Within ωB97M-V/C-PCM//B3LYP-D4, the reaction SiHF2-SiH3 + HF2⁻ (Si-Si cleavage, aqueous, Si cluster model) (3 further explicit waters, etchant at 1 mol/L, associative path) (remark: this method missed its lab check) is found to have an activation free energy at 25 °C (largest rise from the reactants or any earlier minimum) of 66.0 kJ/mol and a per-bond log10 TST rate (rate in s⁻¹) for 1 M etchant at T = 25 °C of 1.2. Within PBEsol, a random distribution of interstitial oxygen in Rh (Fm-3m) (2.9 per 100 lattice sites) is found to have a shortest O–O distance of 2.66 Å, a shortest O–Rh distance of 1.87 Å and a shortest Rh–Rh distance of 2.43 Å. P-for-Se substitution in a freestanding 1T-phase ZrSe2 monolayer was studied in dielectric-dependent range-separated hybrid r²SCAN (remark: a shallow level, mostly set by the cell's size; depends on the cell's size; one charge is never the lowest in HSE06 (negative U); such values missed their lab check), where its ε(0/−1) − Ev equals 0.51 eV, its Ec − ε(0/−1) equals 1.31 eV and its defect level ε(0/-1) with respect to the vacuum level equals -5.98 eV. C on Al's site next to interstitial H in α-Al2O3 (R-3c) (charge 0, atom: C with 1 H at 1.04 Å and 3 O at 1.45 Å, part of the defect) was studied in r2SCAN, where its ground-state q_Bader(C) equals 1.35 e. The etch step *ZnF + HF(g) → *ZnF-F + H (on 1 O) (HF splitting its H-F bond) on fluorinated wurtzite ZnO(0001), with 5.6 bridging F per nm² (at a site with one O that starts bonded to Zn at 1.93, Zn at 1.93, Zn at 1.93 and Zn at 1.98 Å, 1.08 nm² cell) was studied in HSE06-D3(BJ)//r²SCAN+rVV10 (remark: not checked against measurements; other bonds change too; the polar slab has an unscreened field), where its energy of the same dissociation (from the separated reactants to its lowest product found, which may be bonded otherwise than in the equation) equals -0.82 eV. An In atom (neighbours O at 2.14, 2.17, 2.17, 2.17, 2.23 and 2.27 Å; nearest metal Zn at 3.01 Å; 7.01 Å from the defect) at an O vacancy (charge +1; the missing O was bonded to 1 In, 1 Ga and 1 Zn; nearest metals In at 2.1 Å, Ga at 2.2 Å, Zn at 2.4 Å, Zn at 3.2 Å and Ga at 3.2 Å) in a-InGaZnO (In:Ga:Zn = 1:3:6) was studied in HSE06 on r²SCAN geometries (remark: a learned potential made the glass; it may ionize in a larger cell; this form is never the stable one in HSE06), where its s contribution to the local spin moment in the PAW sphere equals 0.002 electrons, its p component of the local spin magnetization in the PAW sphere equals 0.000 electrons and its d spin density integrated over the atom's PAW sphere equals 0.000 electrons. the Au adatom on Al/Au-terminated fluorite AuAl2(110) (ideal cut) was studied in PBEsol (remark: the same calculation in r2SCAN missed its lab check on pure metals' adatoms; may depend on the cell's size; this ideal face wouldn't be stable in equilibrium), where its migration energy Em for motion along [-110] equals 0.92 eV and its migration energy barrier transverse to [-110] equals 1.16 eV. Si on Ga's site next to interstitial O in InGaZnO4 (P2/m) (Ga and Zn ordered in rows, charge +1, C1 but nearly Cs symmetry, local vibrational mode: the highest of 4, mainly a stretch of O-O) was studied in RPBE at r²SCAN's lattice (remark: its lab check passed, but had no case like this), where its harmonic wavenumber equals 973 cm^-1. Within r2SCAN, a-In-Ga-Zn-O (In:Ga:Zn = 2:2:1) containing an H_i defect (charge -1, as a hydroxyl whose O is bonded to Zn at 2.05 Å, In at 2.21 Å, Zn at 2.21 Å, with the next O 1.88 Å from H) (remark: a learned potential made the glass; this method's wavenumbers just missed their lab check) is found to have an ω(O-H), harmonic stretch of 3327 cm^-1, a d_O-H of 0.986 Å and a H Bader charge of 0.60 e. Within transition-state theory on optB88-vdW//r²SCAN+rVV10, the reaction RuCp2 → Ru(C5H5)* + C5H5* (RuCp2 = bis(cyclopentadienyl)ruthenium) on model native oxide of Cu: Cu2O(100), bridging OH coverage 5.6 per nm² (1.43 nm² cell, gas at 10 Pa) (remark: r2SCAN+rVV10 missed its lab check on sticking probabilities; with estimated vibrations) is found to have a log10 of the surface reaction rate constant relative to the adsorbed state, k in s⁻¹, T = 250 °C of -11.6. atomic Cl adsorbed on Ni/Si-terminated NiSi(111) precovered with 1.9 acac per nm² (1.54 nm² cell, acac: acetylacetonate) was studied in rev-vdW-DF2, where its shortest adsorbate-to-substrate Cl–Si bond distance equals 2.13 Å. the second transition state in the aqueous oxidation of the Si-Ge bond of Si(OH)3-GeH3 (a cluster model of SiGe) by peracetic acid (3 further explicit waters, etchant at 1 mol/L, multistep oxidation; at this point: H transfer) was studied in ωB97M-V/SMD//B3LYP-D4, where its Wiberg bond index (WBI) for the Si-Ge bond to the departing group equals 0.82, its central Si atomic charge (IAO) equals 1.55 e and its q_IAO(leaving Ge) equals 0.12 e.